Compound  Case  Functional  Remark  Result
Si (silicon)  O–F defect pair (O(i)–F(i)), N↑ − N↓ equivalent to 0 μB at q = +1 and 1 μB at q = 0  HISS  one charge is never the lowest (negative U); such values missed their lab check  Franck–Condon energy EFC in final charge state +1, from the ground-state geometry of initial charge state 0 0.62 eV; Huang-Rhys parameter for charge state +1, from the relaxed geometry of charge state 0 15; effective phonon frequency ħΩ for charge state +1 in the +1/0 configuration coordinate diagram 43 meV; effective phonon frequency ħΩ for charge state 0 in the +1/0 configuration coordinate diagram 22 meV; luminescence band width at 0 K for capture of a hole by the defect with charge 0 0.22 eV
4H-silicon carbide  vacancy–P defect pair (V(Si)–P(Si)), hk configuration on the Si sublattice, M = 3 μB (q = 0) and 2 μB (q = -1), metastable geometry in the -1 charge state  HSE06  the spin is unsure; such values missed their lab check  Franck–Condon energy EFC in final charge state 0, from the ground-state geometry of initial charge state -1 0.28 eV; Huang-Rhys parameter for charge state 0, from the relaxed geometry of charge state -1 4.1; effective phonon frequency ħΩ for charge state 0 in the 0/-1 configuration coordinate diagram 58 meV; Franck–Condon energy EFC in final charge state -1, from the ground-state geometry of initial charge state 0 0.27 eV; Huang-Rhys parameter for charge state -1, from the relaxed geometry of charge state 0 3.9; effective phonon frequency ħΩ for charge state -1 in the 0/-1 configuration coordinate diagram 57 meV